Simulation summary

Task: estimate the HSE06 + spin-orbit coupling result for p-type carriers in triclinic CdAlCl4 [P-1, #2] (remark: The holes are so heavy that they may hop rather than move in bands, which the calculation assumes).
Answer: thermoelectric power at 600 K and a carrier density of 1e+18 cm⁻³ 781 uV/K, thermoelectric power at 600 K and a carrier density of 1e+19 cm⁻³ 583 uV/K, thermoelectric power at 600 K and a carrier density of 1e+20 cm⁻³ 384 uV/K and thermoelectric power at 600 K and a carrier density of 1e+21 cm⁻³ 180 uV/K

Q: What does r²SCAN + spin-orbit coupling give for holes in Tl3SbS4 [P-1]?
A: The thermoelectric power at 600 K and a carrier density of 1e+18 cm⁻³ is 666 uV/K, the thermoelectric power at 600 K and a carrier density of 1e+19 cm⁻³ is 468 uV/K, the thermoelectric power at 600 K and a carrier density of 1e+20 cm⁻³ is 271 uV/K and the thermoelectric power at 600 K and a carrier density of 1e+21 cm⁻³ is 89 uV/K.

Q: What does HSE06 + spin-orbit coupling give for n-type conduction in tetragonal MgAu2O4 [I4_1/a, #88]?
A: The thermoelectric power at 600 K and a carrier density of 1e+18 cm⁻³ is -755 uV/K, the thermoelectric power at 600 K and a carrier density of 1e+19 cm⁻³ is -556 uV/K, the thermoelectric power at 600 K and a carrier density of 1e+20 cm⁻³ is -360 uV/K and the thermoelectric power at 600 K and a carrier density of 1e+21 cm⁻³ is -173 uV/K.

Task: estimate the r²SCAN + spin-orbit coupling result for n-type conduction in trigonal LuCuS2 [P3m1, #156].
Answer: thermoelectric power at 600 K and a carrier density of 1e+18 cm⁻³ -712 uV/K, thermoelectric power at 600 K and a carrier density of 1e+19 cm⁻³ -514 uV/K, thermoelectric power at 600 K and a carrier density of 1e+20 cm⁻³ -320 uV/K and thermoelectric power at 600 K and a carrier density of 1e+21 cm⁻³ -145 uV/K

Task: estimate the HSE06 + spin-orbit coupling result for holes in Ba5P4 [Cmce].
Answer: thermoelectric power at 600 K and a carrier density of 1e+18 cm⁻³ 604 uV/K, thermoelectric power at 600 K and a carrier density of 1e+19 cm⁻³ 407 uV/K, thermoelectric power at 600 K and a carrier density of 1e+20 cm⁻³ 220 uV/K and thermoelectric power at 600 K and a carrier density of 1e+21 cm⁻³ 79 uV/K

Q: What does HSE06 + spin-orbit coupling give for holes in Cs2LiAsO4 [Cmc21] (remark: The holes are so heavy that they may hop rather than move in bands, which the calculation assumes)?
A: The thermoelectric power at 600 K and a carrier density of 1e+18 cm⁻³ is 824 uV/K, the thermoelectric power at 600 K and a carrier density of 1e+19 cm⁻³ is 626 uV/K, the thermoelectric power at 600 K and a carrier density of 1e+20 cm⁻³ is 428 uV/K and the thermoelectric power at 600 K and a carrier density of 1e+21 cm⁻³ is 230 uV/K.

Task: estimate the r²SCAN + spin-orbit coupling result for n-type conduction in cubic Rb2TeI6 [Fm-3m, #225].
Answer: thermoelectric power at 600 K and a carrier density of 1e+18 cm⁻³ -541 uV/K, thermoelectric power at 600 K and a carrier density of 1e+19 cm⁻³ -344 uV/K, thermoelectric power at 600 K and a carrier density of 1e+20 cm⁻³ -162 uV/K and thermoelectric power at 600 K and a carrier density of 1e+21 cm⁻³ -38 uV/K

Task: estimate the r²SCAN + spin-orbit coupling result for n-type conduction in rhombohedral Bi3O4F [R-3m, #166].
Answer: thermoelectric power at 600 K and a carrier density of 1e+18 cm⁻³ -736 uV/K, thermoelectric power at 600 K and a carrier density of 1e+19 cm⁻³ -537 uV/K, thermoelectric power at 600 K and a carrier density of 1e+20 cm⁻³ -340 uV/K and thermoelectric power at 600 K and a carrier density of 1e+21 cm⁻³ -150 uV/K

Task: estimate the HSE06 + spin-orbit coupling result for p-type carriers in monoclinic SrGa2As2 [P2/m, #10].
Answer: thermoelectric power at 600 K and a carrier density of 1e+18 cm⁻³ 499 uV/K, thermoelectric power at 600 K and a carrier density of 1e+19 cm⁻³ 303 uV/K and thermoelectric power at 600 K and a carrier density of 1e+20 cm⁻³ 123 uV/K

Q: What does r²SCAN + spin-orbit coupling give for electrons in RhAsSe [P213] (remark: The undoped crystal's own electrons and holes change the coefficient by 10 μV/K or more up to 10¹⁹ per cm³ at 900 K, and the second set's often at heavier doping and lower temperature too. Those values hang on the gap, and on giving electrons and holes the same relaxation time. r2SCAN usually makes a gap too narrow. HSE06 gives these bands a gap of 1.47 eV)?
A: The thermoelectric power at 600 K and a carrier density of 1e+18 cm⁻³ is -752 uV/K, the thermoelectric power at 600 K and a carrier density of 1e+19 cm⁻³ is -554 uV/K, the thermoelectric power at 600 K and a carrier density of 1e+20 cm⁻³ is -360 uV/K and the thermoelectric power at 600 K and a carrier density of 1e+21 cm⁻³ is -188 uV/K.

Q: What does r²SCAN + spin-orbit coupling give for p-type carriers in orthorhombic K2AuP [Cmcm, #63] (remark: The undoped crystal's own electrons and holes change the coefficient by 10 μV/K or more up to 10¹⁹ per cm³ at 900 K, and the second set's often at heavier doping and lower temperature too. Those values hang on the gap, and on giving electrons and holes the same relaxation time. r2SCAN usually makes a gap too narrow. HSE06 gives these bands a gap of 1.41 eV)?
A: The thermoelectric power at 600 K and a carrier density of 1e+18 cm⁻³ is 743 uV/K, the thermoelectric power at 600 K and a carrier density of 1e+19 cm⁻³ is 545 uV/K, the thermoelectric power at 600 K and a carrier density of 1e+20 cm⁻³ is 348 uV/K and the thermoelectric power at 600 K and a carrier density of 1e+21 cm⁻³ is 160 uV/K.

Q: What does r²SCAN + spin-orbit coupling give for n-type conduction in pyrochlore La2Ti2O7 [Fd-3m, #227]?
A: The thermoelectric power at 600 K and a carrier density of 1e+18 cm⁻³ is -732 uV/K, the thermoelectric power at 600 K and a carrier density of 1e+19 cm⁻³ is -534 uV/K, the thermoelectric power at 600 K and a carrier density of 1e+20 cm⁻³ is -342 uV/K and the thermoelectric power at 600 K and a carrier density of 1e+21 cm⁻³ is -184 uV/K.